Calculated properties

Q: What does PBEsol give for tetragonal Al2SrZn2 (P4/mmm, #123)?
A: The bulk resistivity at room temperature is 11.2 μΩ·cm.